Calculated properties

| crystal | system | method | remark | energy change on adsorption of the intact molecule (negative if bound) [eV] |
|---|---|---|---|---|
| bare W(110) | bis(tert-butylimido)bis(dimethylamido)molybdenum adsorbed on a full inhibitor layer of butanethiol (bound by BuSH → C4H9* + S* + ½ H2; 2.7 per nm²), 1.48 nm² cell | optB88-vdW//r2SCAN+rVV10 | not checked against measurements; the inhibitors move aside, over an unknown barrier | -1.13 |
| amorphous Al₂O₃ film surface with an areal OH density of 7.2/nm² | bis(cyclopentadienyl)dihydridomolybdenum adsorbed on a full inhibitor layer of acetylacetone (enol) (bound by Hacac + OH* → C5H7O2* + H2O; 3.6 per nm²), supercell area of 1.11 nm² | r2SCAN+rVV10 | not checked against measurements; one patch of a glass that a learned potential made; the slab has a lower form | -0.64 |
| bare Ru(0001) slab | tricarbonyl(trimethylenemethane)ruthenium adsorbed on a full inhibitor layer of methanesulfonic acid (bound by MeSO3H → CH3SO3* + ½ H2; 5.7 per nm²), supercell area of 1.57 nm² | r2SCAN+rVV10 | not checked against measurements | -0.41 |
| amorphous SiO₂ film surface with an areal OH density of 4.1/nm² | methoxo(methyl)bis(methylcyclopentadienyl)hafnium adsorbed on a full inhibitor layer of (dimethylamino)trimethylsilane (bound by SiMe3(NMe2) + H* → SiC3H9* + C2H7N; 2.8 per nm²), less one molecule per cell,, supercell area of 1.45 nm² | ωB97M-V//r2SCAN+rVV10 | not checked against measurements; one patch of a glass that a learned potential made; the slab has a lower form | -1.13 |
| amorphous HfO2 with 6.7 OH per nm² | benzotriazole adsorbed, 1.19 nm² cell | HSE06-D3(BJ)//r2SCAN+rVV10 | not checked against measurements; one patch of a glass that a learned potential made | -1.71 |
| NH₂/NH-terminated amorphous Si₃N₄ (4.3 NH₂/nm², 4.3 NH/nm²) | MoO2Cl2 adsorbed on a full inhibitor layer of CF3COOH (bound by CF3COOH + NH2* → C2O2F3* + NH3; 3.4 per nm²), less one molecule per cell,, supercell area of 1.16 nm² | ωB97M-V//r2SCAN+rVV10 | not checked against measurements; one patch of a glass that a learned potential made; the slab has a lower form | -0.97 |
| bare TiN(100) | MoF6 adsorbed on a full inhibitor layer of butanal (bound by butanal → C4H7O* + ½ H2; 5.6 per nm²), less one molecule per cell,, 1.78 nm² cell | r2SCAN+rVV10 | not checked against measurements | -4.17 |
| bare Cu(111) slab | bis(cyclopentadienyl)dimethylhafnium adsorbed, supercell area of 0.88 nm² | RPBE//r2SCAN+rVV10 | not checked against measurements | 0.44 |
| bare Mo(110) slab | Mo(CO)6 adsorbed on a full inhibitor layer of acetylacetone (enol) (bound by Hacac → C5H7O2* + ½ H2; 3.3 per nm²), supercell area of 1.54 nm² | optB88-vdW//r2SCAN+rVV10 | not checked against measurements | -0.57 |